Computed values

BaPd(IO3)4 in P1 was studied in r²SCAN (remark: signs depend on the cell's orientation), where its piezoelectric stress constant (e11) equals -0.32 C/m², its piezoelectric stress constant (e12) equals -0.44 C/m², its piezoelectric stress constant (e13) equals -0.55 C/m², its piezoelectric stress constant (e14) equals 0.07 C/m², its piezoelectric stress constant (e15) equals 0.14 C/m² and its piezoelectric stress constant (e16) equals -0.01 C/m².
Within r²SCAN, triclinic GaPO3Se in P1, No. 1 (remark: signs depend on the cell's orientation) is found to have a piezoelectric stress constant (e11) of -0.04 C/m², a piezoelectric stress constant (e12) of -0.09 C/m², a piezoelectric stress constant (e13) of -0.13 C/m², a piezoelectric stress constant (e14) of 0.03 C/m², a piezoelectric stress constant (e15) of 0.03 C/m² and a piezoelectric stress constant (e16) of 0.03 C/m².
Within r²SCAN, Ti3SnO8 in P2 (remark: signs depend on the cell's orientation) is found to have a piezoelectric stress constant (e34) of -0.08 C/m² and a piezoelectric stress constant (e36) of -0.59 C/m².
trigonal CaAlSiH in P3m1, No. 156 was studied in r²SCAN (remark: signs depend on the cell's orientation), where its piezoelectric stress constant (e15) equals -0.14 C/m², its piezoelectric stress constant (e22) equals 0.39 C/m², its piezoelectric stress constant (e31) equals 0.01 C/m² and its piezoelectric stress constant (e33) equals -1.03 C/m².
tetragonal Ba4SbAsO in I4mm, No. 107 was studied in r2SCAN+rVV10 and r2SCAN (remark: signs depend on the cell's orientation), where its piezoelectric stress constant (e15) equals 0.10 C/m², its piezoelectric stress constant (e31) equals -0.06 C/m² and its piezoelectric stress constant (e33) equals 0.40 C/m².
Within r²SCAN, tetragonal LaBiCu2O2S2 in P4mm, No. 99 (remark: signs depend on the cell's orientation) is found to have a piezoelectric stress constant (e15) of -1.86 C/m², a piezoelectric stress constant (e31) of -0.41 C/m² and a piezoelectric stress constant (e33) of -0.61 C/m².
Within r²SCAN, trigonal potassium lithium sulphate (remark: signs depend on the cell's orientation) is found to have a piezoelectric stress constant (e11) of 0.09 C/m², a piezoelectric stress constant (e15) of 0.10 C/m², a piezoelectric stress constant (e31) of 0.11 C/m² and a piezoelectric stress constant (e33) of -0.21 C/m².
BaAgAuSnSe4 in C2 was studied in r2SCAN+rVV10 and r2SCAN (remark: signs depend on the cell's orientation), where its piezoelectric stress constant (e14) equals 0.14 C/m², its piezoelectric stress constant (e16) equals 0.19 C/m², its piezoelectric stress constant (e21) equals 0.13 C/m², its piezoelectric stress constant (e22) equals -0.05 C/m², its piezoelectric stress constant (e23) equals 0.01 C/m² and its piezoelectric stress constant (e25) equals 0.04 C/m².